Calculated properties

| formula | symmetry | case | theory | work function φ [eV] |
|---|---|---|---|---|
| BiZnSrSb | I4/mmm | (100)-oriented surface, 9.0 Å thick layer | GGA-PBEsol | 3.8 |
| PtCo$_4$Fe | - | (10-10)-oriented film, thickness ≈ 10 Å, Mn substituted for the outermost Co | r²SCAN | 3.8 |